Calculated properties

With ωB97X-D3(BJ), we obtain for gaseous SF6⁻ (doublet, anion of: sulfur hexafluoride) a Hirshfeld charge on S of 0.46 e, a least positive Hirshfeld charge at a single F center of -0.37 e, a maximum Hirshfeld partial charge among the F atoms of -0.17 e, a Hirshfeld ρ_s(S) of 0.25, a lowest integrated spin density on a single F atom (Hirshfeld partitioning) of 0.03 and a most positive spin population of an individual fluorine atom from Hirshfeld analysis of 0.28.

Calculations on gaseous SO2F (name: fluorodioxosulfur) with ωB97X-D3(BJ) yield a Hirshfeld charge on S of 0.55 e, a charge on each oxygen atom by Hirshfeld partitioning of -0.23 e, a Hirshfeld charge on F of -0.08 e, a Hirshfeld ρ_s(S) of 0.44, a Hirshfeld spin on each O of 0.23 and a Hirshfeld ρ_s(F) of 0.10.

Calculations on gaseous SF4Br (name: bromotetrafluorosulfur) with ωB97X-D3(BJ) (remark: a species has a lower, rearranged form; the neutral has a lower form) yield a Hirshfeld charge on S of 0.47 e, a charge on each fluorine atom by Hirshfeld partitioning of -0.12 e, a Hirshfeld charge on Br of 0.03 e, a Hirshfeld ρ_s(S) of 0.48, a Hirshfeld spin on each F of 0.13 and a Hirshfeld ρ_s(Br) of -0.01.

Calculations on gaseous SF2Br (name: bromodifluorosulfur) with ωB97X-D3(BJ) yield a Hirshfeld charge on S of 0.33 e, a charge on each fluorine atom by Hirshfeld partitioning of -0.19 e, a Hirshfeld charge on Br of 0.04 e, a Hirshfeld ρ_s(S) of 0.65, a Hirshfeld spin on each F of 0.13 and a Hirshfeld ρ_s(Br) of 0.09.

Calculations on gaseous SOF3⁺ (singlet, cation of: trifluorooxosulfur) with ωB97X-D3(BJ) yield a Hirshfeld charge on S of 0.81 e, a Hirshfeld charge on O of -0.08 e and a charge on each fluorine atom by Hirshfeld partitioning of 0.09 e.

With ωB97X-D3(BJ), we obtain for gaseous SF4Br⁺ (singlet, in loosely held pieces, cation of: bromotetrafluorosulfur) a Hirshfeld charge on S of 0.75 e, a least positive Hirshfeld charge at a single F center of -0.13 e, a maximum Hirshfeld partial charge among the F atoms of 0.04 e and a Hirshfeld charge on Br of 0.26 e.

Calculations on gaseous SF2Br⁺ (singlet, cation of: bromodifluorosulfur) with ωB97X-D3(BJ) yield a Hirshfeld charge on S of 0.63 e, a charge on each fluorine atom by Hirshfeld partitioning of 0.03 e and a Hirshfeld charge on Br of 0.30 e.

Calculations on gaseous SBr⁺ (triplet, cation of: sulfur monobromide) with ωB97X-D3(BJ) yield a Hirshfeld charge on S of 0.52 e, a Hirshfeld charge on Br of 0.48 e, a Hirshfeld ρ_s(S) of 1.42 and a Hirshfeld ρ_s(Br) of 0.58.

With ωB97X-D3(BJ), we obtain for gaseous HSO2 (name: hydridodioxosulfur) a Hirshfeld charge on S of 0.44 e, a charge on each oxygen atom by Hirshfeld partitioning of -0.27 e, a Hirshfeld charge on H of 0.10 e, a Hirshfeld ρ_s(S) of 0.41, a Hirshfeld spin on each O of 0.24 and a Hirshfeld ρ_s(H) of 0.10.

With ωB97X-D3(BJ), we obtain for gaseous SO2I2 (name: diiododioxosulfur) a Hirshfeld charge on S of 0.42 e, a charge on each oxygen atom by Hirshfeld partitioning of -0.27 e and a charge on each iodine atom by Hirshfeld partitioning of 0.06 e.

With ωB97X-D3(BJ), we obtain for gaseous SOBr⁺ (singlet, cation of: bromooxosulfur) a Hirshfeld charge on S of 0.68 e, a Hirshfeld charge on O of -0.04 e and a Hirshfeld charge on Br of 0.36 e.

With ωB97X-D3(BJ), we obtain for gaseous SBr2⁺ (doublet, cation of: sulfur dibromide) a Hirshfeld charge on S of 0.38 e, a charge on each bromine atom by Hirshfeld partitioning of 0.31 e, a Hirshfeld ρ_s(S) of 0.56 and a Hirshfeld spin on each Br of 0.22.

With ωB97X-D3(BJ), we obtain for gaseous S(OMe)2 (name: dimethoxosulfur) a Hirshfeld charge on S of 0.14 e and a Hirshfeld partial charge of each methoxide ligand of -0.07 e.

Calculations on gaseous SF3Cl⁻ (doublet, anion of: chlorotrifluorosulfur) with ωB97X-D3(BJ) yield a Hirshfeld charge on S of 0.25 e, a least positive Hirshfeld charge at a single F center of -0.27 e, a maximum Hirshfeld partial charge among the F atoms of -0.20 e, a Hirshfeld charge on Cl of -0.51 e, a Hirshfeld ρ_s(S) of 0.52 and a lowest integrated spin density on a single F atom (Hirshfeld partitioning) of 0.07.

Calculations on gaseous S(OH) (name: hydroxosulfur) with ωB97X-D3(BJ) yield a Hirshfeld charge on S of -0.01 e, a Hirshfeld charge on the hydroxyl group of 0.01 e, a Hirshfeld ρ_s(S) of 0.81 and an OH ligand Hirshfeld spin population of 0.19.

Calculations on gaseous S(O)H2⁺ (doublet, cation of: dihydridooxosulfur) with ωB97X-D3(BJ) yield a Hirshfeld charge on S of 0.62 e, a Hirshfeld charge on O of 0.00 e, a charge on each hydrogen atom by Hirshfeld partitioning of 0.19 e, a Hirshfeld ρ_s(S) of 0.29, a Hirshfeld ρ_s(O) of 0.63 and a Hirshfeld spin on each H of 0.04.

Calculations on gaseous SO2Br2⁺ (doublet, cation of: dibromodioxosulfur) with ωB97X-D3(BJ) yield a Hirshfeld charge on S of 0.55 e, a charge on each oxygen atom by Hirshfeld partitioning of -0.15 e, a charge on each bromine atom by Hirshfeld partitioning of 0.37 e, a Hirshfeld ρ_s(S) of 0.01, a Hirshfeld spin on each O of -0.01 and a Hirshfeld spin on each Br of 0.51.

With ωB97X-D3(BJ), we obtain for gaseous SH(NEt2)⁺ (doublet, cation of: (diethylamido)hydridosulfur) a Hirshfeld charge on S of 0.31 e, a Hirshfeld net atomic charge of the lone H substituent at the central S of 0.12 e, a sum of Hirshfeld atomic charges over the diethylamido ligand of 0.57 e, a Hirshfeld ρ_s(S) of 0.39, an integrated spin density on the monoatomic H ligand of the central S (Hirshfeld partitioning) of 0.01 and a Hirshfeld spin population of the diethylamido group of 0.60.

With ωB97X-D3(BJ), we obtain for gaseous SOF3 (name: trifluorooxosulfur) a Hirshfeld charge on S of 0.56 e, a Hirshfeld charge on O of -0.25 e, a least positive Hirshfeld charge at a single F center of -0.12 e, a maximum Hirshfeld partial charge among the F atoms of -0.06 e, a Hirshfeld ρ_s(S) of 0.43 and a Hirshfeld ρ_s(O) of 0.10.